We ran r2SCAN meta-GGA on C at the N position adjacent to Y at the Al position (C$_{\mathrm{N}}$–Y$_{\mathrm{Al}}$) in w-AlN (in its lowest form at each charge) (remark: the pair may not be bound; not checked against measurements) and found that its lowest principal value of the elastic dipole (positive if it expands the crystal) (charge -1, Fermi level at the valence band top) is 7.1 eV, its middle principal value of the elastic dipole (positive if it expands the crystal) (charge -1, Fermi level at the valence band top) is 29.8 eV and its highest principal value of the elastic dipole (positive if it expands the crystal) (charge -1, Fermi level at the valence band top) is 29.8 eV. We ran RPBE//rev-vdW-DF2 on CH$_2$CCH* → CH$_2$CC* + H* on Al/Cu-terminated η2-CuAl(001) (axes b < c < a) (remark: not checked against measurements) and found that its reaction energy (each species adsorbed separately) is 0.64 eV. When the TS geometry for migration of atomic carbon into the Al$_3$Ti(110) surface terminated by Al (1.4 C atoms/nm², between its most stable site up to 2.15 Å deep and that 2.15 to 5 Å deep) is calculated with rev-vdW-DF2 (remark: a whole plane shifted sideways, so it may depend on the slab's size), the largest displacement of a host atom is 0.53 Å and the strain energy of the host lattice is 1.29 eV. We ran r2SCAN meta-GGA on diffusion of the pair of substitutional S and a vacancy on Ni sites in bulk NiAl (remark: this method missed its lab check) and found that its migration barrier is 2.88 eV. We ran transition-state theory on rev-vdW-DF2//r2SCAN+rVV10 on the reaction Ge-H* + ZrCl4 → Ge-Cl* + ZrHCl3 (ligand's swap with surface hydrogen) on germanium (100)-(2×1) surface, dimer dangling bonds each saturated by one H (1.28 nm² cell) (remark: not checked against measurements; the products lie above the transition state) and found that its log10 of the rate of crossing the barrier in s⁻¹ (from the gas at 1 Torr, per free site, 100 °C) is -8.0, its log10 of the rate of crossing the barrier in s⁻¹ (from the gas at 1 Torr, per free site, 200 °C) is -6.1, its log10 of the rate of crossing the barrier in s⁻¹ (from the gas at 1 Torr, per free site, 300 °C) is -4.9, its log10 of the rate of crossing the barrier in s⁻¹ (from the gas at 1 Torr, per free site, 400 °C) is -3.9, its log10 of the rate constant of crossing the barrier in s⁻¹ (from the adsorbed state, 100 °C) is -2.3 and its log10 of the rate constant of crossing the barrier in s⁻¹ (from the adsorbed state, 200 °C) is 0.8. We ran r2SCAN meta-GGA on an interstitial H2 molecule in amorphous In-Ga-Zn oxide (In:Ga:Zn = 2:2:1) (mean over sites beside voids) (remark: a learned potential made the glass; not checked against measurements) and found that its lowest single-hop barrier (charge 0, H2 moves to another place) is 0.62 eV. We ran transition-state theory with Eckart tunneling on ωB97M-V//ωB97X-D3(BJ) on the gas-phase oxygen transfer Mo(CH2CHCHCH2)2 + N2O → MoO(CH2CHCHCH2)2 + N2 (remark: this method missed its lab check on rates; needs a change of spin, so may be far slower; overstated, as the saddle lies below the reactants; a far lower saddle may exist) and found that its log10 of the rate constant in cm³ molecule⁻¹ s⁻¹ (100 °C, triplet path, high-pressure limit) is -9.4, its log10 of the rate constant in cm³ molecule⁻¹ s⁻¹ (200 °C, triplet path, high-pressure limit) is -9.5, its log10 of the rate constant in cm³ molecule⁻¹ s⁻¹ (300 °C, triplet path, high-pressure limit) is -9.9 and its log10 of the rate constant in cm³ molecule⁻¹ s⁻¹ (400 °C, triplet path, high-pressure limit) is -10.3. When the reaction Cl(g) → Cl(surface) on ruthenium (10$\bar{1}$0) surface, bare before adsorption, with 1.1 × 10¹⁴ Cl atoms/cm² adsorbed (0.92 nm² cell) is calculated with rev-vdW-DF2//r2SCAN+rVV10 (remark: r2SCAN+rVV10 missed its lab check; its electronic state is in doubt; r2SCAN+rVV10's magnetism here may be an artefact), the mean reaction energy (from zero up to this coverage) is -4.04 eV. When an O atom (bonded to 1 In and 2 Ga; to 2 In and 2 Ga without the defect; 2.87 Å from the defect) at an O vacancy with one H 6.8 Å away (charge +1; as H on metal; the missing O was bonded to 2 In, 1 Ga and 1 Zn; the metals nearest to the vacant site are Zn at 1.9 Å, In at 1.9 Å, Ga at 2.3 Å, In at 2.5 Å and In at 3.4 Å) in amorphous oxide with a metal composition of In:Ga:Zn = 3:2:1 is calculated with r2SCAN meta-GGA (remark: not checked against measurements; a learned potential made the glass; includes a lasting rearrangement of the glass; without the cell's charged background, about 0.2 eV higher per unit of positive charge; with the core hole its sign may differ), the initial-state O 1s binding-energy shift (relative to its element's mean in the defect-free film) is 0.25 eV and the initial-state O 1s binding-energy shift (relative to the same atom without the defect) is -0.45 eV. We ran r2SCAN meta-GGA on amorphous Ru$_{50}$Ti$_{50}$ with one Ru atom replaced by Sb (mean over sites) (remark: not checked against measurements; a learned potential made the glass) and found that its substitution energy (against bulk Sb and bulk Ru) is 0.13 eV. When migration of the Cl interstitial in NbC (Fm$\bar{3}$m) (at rest Cl takes a site of C and pushes that atom out, under 1 bar of Cl2, as if the solution stayed dilute and no compound formed) is calculated with r2SCAN + harmonic transition-state theory (remark: not checked against measurements; the defect's cell may have distorted, which slightly raises its energy; the small cell strains the interstitial, raising its energy; the small cell strains the saddle, raising its energy; a lower path may have been missed; reaching this path from the most stable site may cost more), the log10 of the permeability in atoms/(m s) (100 °C) is -129.1, the log10 of the permeability in atoms/(m s) (400 °C) is -63.8 and the log10 of the permeability in atoms/(m s) (800 °C) is -33.4. We ran r2SCAN meta-GGA on NbN (Fm$\bar{3}$m) (in uniaxial strain normal to (111), lateral lattice held) (remark: in r2SCAN the structure is unstable, or nearly so, even before it's strained) and found that its volume change (at 1.2% tensile strain) is 1.2 %, its volume change (at 3% tensile strain) is 3.0 %, its volume change (at 6% tensile strain) is 6.0 %, its volume change (at 9% tensile strain) is 9.0 %, its volume change (at 12% tensile strain) is 12.0 % and its volume change (at 15% tensile strain) is 15.0 %. We ran ωB97M-V/SMD//B3LYP-D4 on Si–N bond cleavage in Si(CH$_3$)(NH$_2$)$_2$-NHSiH$_3$ (SiCN cluster model) by HF with H$_3$PO$_4$ in aqueous solution (3 further explicit waters, etchant at 1 mol/L, its parts already together, associative path) (remark: this method missed its lab check) and found that its Gibbs energy of the reactant complex relative to the separated reactants (25 °C) is -15.2 kJ/mol, its Gibbs energy of the first transition state relative to the separated reactants (Si-F forms, 25 °C) is -9.1 kJ/mol, its Gibbs energy of the first intermediate relative to the separated reactants (adduct, 25 °C) is -66.9 kJ/mol, its Gibbs energy of the second intermediate relative to the separated reactants (adduct, 25 °C) is -30.9 kJ/mol, its Gibbs energy of the third transition state relative to the separated reactants (Si-O forms and H transfer, 25 °C) is -24.0 kJ/mol and its Gibbs energy of the third intermediate relative to the separated reactants (adduct, 25 °C) is -94.8 kJ/mol. When the reaction [Ru(C$_2$O$_4$)$_2$(H$_2$O)$_2$]⁻(aq) + C$_2$O$_4$²⁻(aq) ⇌ [Ru(C$_2$O$_4$)$_3$]³⁻(aq) + 2 H$_2$O (ligand, in any protonation state: oxalate) is calculated with LC-ωPBE-D3(BJ)/SMD//B3LYP-D4 with no outer waters (remark: the same calculation in ωB97M-V/SMD missed its lab check; the method's mean absolute error on like measurements is 10.4 log units), the log10 of the binding constant at 25 °C is 13.8. We ran DFT (PBEsol) on copper atoms randomly occupying tungsten lattice sites in WC (P$\bar{6}$m2) (11.8 per 100 lattice sites, or 24% of the W sites) and found that its density of states at the Fermi level is 0.32 states/(eV atom). When Mn at the Si position (Mn$_{\mathrm{Si}}$) in 4H-SiC (P6$_3$mc) (4H polytype, quasi-cubic (k) Si site, charge -1, 4 unpaired electrons, no free-carrier scattering, 1e20 defects/cm³) is calculated with PBEsol (partly with r2SCAN force constants) + T-matrix and Boltzmann transport (remark: the same calculation in r2SCAN missed its lab check on dopants that give free carriers; the defect's scattering is probably a little low; leaves out scattering by the defect's spin or reorientation; rough, as its electronic state depends on the k-points; rough, as an atom is too loosely held to be harmonic; sensitive to a small gap between the defect's levels), the lattice thermal conductivity at 300 K (perpendicular to c) is 90.0 W/(m K) and the lattice thermal conductivity at 300 K (along c) is 74.1 W/(m K). When an O atom (bonded to 3 In and 1 Zn; 2.40 Å from the defect) at an O vacancy (charge +2; the missing O was bonded to 4 In; nearest metals In at 2.2 Å, In at 2.6 Å, In at 2.7 Å, In at 3.1 Å and In at 3.6 Å) in amorphous oxide with a metal composition of In:Ga:Zn = 3:1:1 is calculated with HSE06 on r2SCAN geometries (remark: such values missed their lab check; a learned potential made the glass), the quadrupole coupling C_Q of ¹⁷O is 3.44 MHz. When the etch step (*Si)3Si(OH) + HF(g) + H2O(g) → (*Si)2SiF(OH) + *SiH + H2O(g) (HF breaking the Si-Si back bond, with H2O as the proton's relay) on OH-Si(111) (every atop Si site bearing one OH) (1.15 nm² cell) is calculated with rev-vdW-DF2//r2SCAN+rVV10 (remark: not checked against measurements), the co-adsorption energy of both molecules before reaction (negative if bound) is -1.71 eV, the reaction energy (from the separated reactants to the separated products) is -0.71 eV, the reaction energy (from the separated reactants to the adsorbed products, before desorption) is -1.25 eV and the desorption energy of the gaseous product is 0.53 eV. We ran r2SCAN+rVV10 on a zero-bias MIM junction of FE Hf$_{0.5}$Zr$_{0.5}$O$_2$(001) (Pca2_1) with W(110) on both sides (8 cation planes thick, ordered alloy, bcc W strained to fit the film, abrupt single-domain model, polarization counted from cubic fluorite, with 1/2 O added and 1/2 H added for each outermost cation at its top interface, polarized toward the top interface) (remark: not checked against measurements) and found that its shift of the top interface's electron barrier from the stoichiometric interface's is -0.36 eV. We ran r2SCAN on HSE06 geometries on N at the O position adjacent to S at the O position (N$_{\mathrm{O}}$–S$_{\mathrm{O}}$) in beta-Ga$_2$O$_3$ (C2/m) (charge 0, spin 1/2, on the O site with 3 Ga at a mean 1.91 Å and the O site with 3 Ga at a mean 1.87 Å, about C1 symmetry, nucleus: Ga with 4 O at 1.83 to 1.86 Å, 3.29 Å from the atom with the most spin) (remark: this charge is never the stable one; the sign means little, as η is near 1) and found that its quadrupole coupling eQVzz/h of ⁶⁹Ga is -14.3 MHz. We ran PBE0-D3(BJ)//ωB97X-D3(BJ) on the gas-phase dissociative ionization e⁻ + SeH(NEt2) → Se(NEt2) + H⁺ + 2 e⁻ (remark: not checked against measurements) and found that its thermochemical threshold energy at 0 K is 16.23 eV. When Ir on Al's site in RuAl (Pm-3m) is calculated with RPBE on r2SCAN geometries (remark: not checked against measurements), the solution energy (against bulk Ir and bulk Al) is 2.01 eV. We ran harmonic transition-state theory on r2SCAN+rVV10//rev-vdW-DF2 on the reaction Ta((CH3)3CN)(N(CH3)2)2(NH2)* → Ta((CH3)3CN)(HN(CH3)2)(N(CH3)2)(NH)* on N-terminated ε-TaN(10-11) (remark: the same calculation in rev-vdW-DF2 missed its lab check on barriers; the barrier may be far too high, as the path may not begin at the reactant's lowest pose) and found that its log10 of the forward rate constant in s⁻¹ (200 °C) is 0.9, its log10 of the forward rate constant in s⁻¹ (300 °C) is 3.0 and its log10 of the forward rate constant in s⁻¹ (400 °C) is 4.5. We ran TASK on H_i near the interface between amorphous SiO$_2$ and β-Ga$_2$O$_3$($\bar{2}$01) (5.2 Å into the β-Ga2O3 from interface 2, bonded to 1 O at charge +1, bonded to 2 Ga at charge -1) (remark: one site in one model; the H stays a proton, with its electrons on the stack's own atoms; the same calculation in HSE06 missed its lab check) and found that its effective correlation energy U (charge 0) is -1.81 eV. When a missing Si atom close to the Al$_2$O$_3$/Si(001) heterointerface (3.0 Å into the Si from interface 2, the lower (001) face of Si against Al2O3, at a site bonded to 4 Si) is calculated with HISS (remark: one site in one model; shallow levels aren't counted; a nearby site is lower; a lower state of another sort isn't counted; includes a wider rearrangement of the stack; a broken-symmetry spin state), the stable charge with the Fermi level at the VBM of Si is 1 e and the stable charge with the Fermi level at the CBM of Si is -2 e. We ran r2SCAN meta-GGA on an O atom (of a hydroxyl; neighbours Ga at 1.92 Å (which has 5 O), Zn at 2.00 Å (4 O), In at 2.35 Å (6 O); H at 1.008 Å; 1.01 Å from the defect) at interstitial H (charge +1; as a hydroxyl; nearest metals Zn at 2.4 Å, Ga at 2.4 Å, Zn at 2.6 Å, In at 2.7 Å and Ga at 2.8 Å) in amorphous In-Ga-Zn oxide (In:Ga:Zn = 1:1:4) (remark: not checked against measurements; a learned potential made the glass; includes a lasting rearrangement of the glass; without the cell's charged background, about 0.2 eV higher per unit of positive charge; with the core hole its sign may differ) and found that its initial-state O 1s binding-energy shift (relative to its element's mean in the defect-free film) is 1.56 eV and its initial-state O 1s binding-energy shift (relative to the same atom without the defect) is 1.69 eV. We ran rev-vdW-DF2 on the CHCHCHC adsorbate on Rh(100) and found that its net Bader charge on the adsorbate is -0.57 e, its work function change on adsorption (one adsorbate per 1.16 nm²) is -0.48 eV and its highest harmonic wavenumber of the adsorbate is 3052 cm-1. We ran ωB97X-D3(BJ) on the gas-phase transition state of Ti(CH$_3$)Cl$_3$ + SiH$_3$N(CH$_3$)$_2$ -> Ti(N(CH$_3$)$_2$)Cl$_3$ + SiH$_3$CH$_3$ (ligand exchange) (singlet path) and found that its Ti-C distance (breaking bond) is 2.37 Å, its Ti-C Mayer bond order (breaking bond) is 0.48, its Si-N distance (breaking bond) is 1.90 Å, its Si-N Mayer bond order (breaking bond) is 0.68, its Ti-N distance (forming bond) is 2.12 Å and its Ti-N Mayer bond order (forming bond) is 0.54. We ran rev-vdW-DF2 with HSE06 band edges on As at the Se position (As$_{\mathrm{Se}}$) in ordered Mg$_{0.5}$Zn$_{0.5}$Se (P$\bar{4}$m2) (an ordered alloy, with the pure elements as reservoirs) (remark: not checked against measurements) and found that its formation energy with Fermi level in mid gap is 2.24 eV and its most stable charge with Fermi level in mid gap is -1 e. When the first intermediate in the aqueous cleavage of the Si-O bond of Si(OSiH3)(OH)F-OSiH3 (a cluster model of SiO2) by HF with H3PO4 (3 further explicit waters, etchant at 1 mol/L, its parts already together, associative path; at this point: adduct) is calculated with B3LYP-D4/C-PCM (remark: a structure keeps a stray imaginary mode), the Si-O distance (bond to the leaving group) is 1.652 Å. We ran DD-PBE0 on HSE06 geometries on N at the P position adjacent to a P vacancy (N$_{\mathrm{P}}$–V$_{\mathrm{P}}$) in zincblende InP (charge 0, spin 1/2, about C1 symmetry, nucleus: In with 1 N at 2.23 Å and 3 P at 2.58 to 2.59 Å, 3.72 Å from the atom with the most spin) (remark: this charge is never the stable one) and found that its net spin on the atom (in its Voronoi cell) is 0.019 electrons. When a metal with a share of the trapped electrons at interstitial H (charge -1; with two electrons trapped on metals) in amorphous Ga-Zn oxide (Ga:Zn = 1:5) is calculated with r2SCAN ΔSCF (remark: not checked against measurements; a learned potential made the glass; without the cell's charged background, about 0.2 eV higher per unit of positive charge; some sites may ionize in a larger cell; most sites include a lasting rearrangement of the glass; most sites are probably less stable than at charge +1), the core-level Ga 2p binding-energy shift (relative to its element's mean in the defect-free film, mean over 11 sites where that is Ga) is -0.52 eV, the core-level Ga 2p binding-energy shift (relative to its element's mean in the defect-free film, lowest of 11 sites where that is Ga) is -1.02 eV and the core-level Ga 2p binding-energy shift (relative to its element's mean in the defect-free film, highest of 11 sites where that is Ga) is -0.20 eV.